Computed values

tetragonal CoCuAl2 (P4/mmm)
functional: r2SCAN
atomic volume: 12.1 Å^3/atom